formula, system, theory, remark, "Ag 3d5/2 core-level binding energy (CLBE, Fermi-level reference, aligned to one measured peak) [eV]", Ag 3d5/2 relative binding energy (substrate line set to zero) [eV], initial-state contribution to the Ag 3d5/2 core-level shift relative to the substrate peak [eV], final-state (screening) contribution to the Ag 3d5/2 binding energy shift from the substrate line [eV]
pristine Ag(111), "surface Ag atom (bonded to 2 H and 9 Ag; 0.1 Å above the adsorbate-free surface's top heavy atom) beside the adsorbed product of the step H2 → H* + H* (H2 dissociates at a bond to H), adsorbed at a surface density of 0.87 × 10¹⁴ per cm²", r2SCAN ΔSCF on r2SCAN+rVV10 geometries, the product may have lower forms, 368.37, 0.05, 0.04, 0.01